DFT results

RuSe2 (Pa-3), neutral Ru-on-Se antisite, 24-atom cell; LDA; M_tot per cell: 1.983 μ_B; maximum site-projected spin moment: 0.963 μ_B